Task: estimate the r2SCAN+rVV10 result for a surface Cu atom (bonded to 9 Cu, and to Cl of the adsorbate; level with the adsorbate-free surface's top heavy atom; one of 6 alike) beside reacted SO2Cl2 (split into O2S (on Cu) and 2 × Cl (on Cu)) on bare Cu(111) slab (coverage 1.14 per nm²) (remark: other products may be lower).
Answer: shortest Cu–Cu bond length 2.50 Å, Cu-Cu bond length (max) 2.60 Å and Cu–Cl(ads) bond length 2.39 Å